Calculated properties

According to GLLB-SC, LiBO2 [P21/c] (at 6 GPa) (remark: doubtful) has a CBM effective mass of 1.90 m_0.